α-quartz SiO2(0001) (9.7 geminal silanols nm⁻²), band of the bend of OH bonded to Si (mixed with the symmetric Si-O stretch of OH bonded to Si; the lower in wavenumber of 2 such; one mode per cell) at the reacting site after the step O-H* + HfCl4 → O-HfCl3* + HCl, supercell cross-section 1.4 nm²
functional: rev-vdW-DF2
remark: such values missed their lab check in r2SCAN+rVV10; the product may have lower forms; less sure, as it couples to atoms that were held
wave number (harmonic): 836 1/cm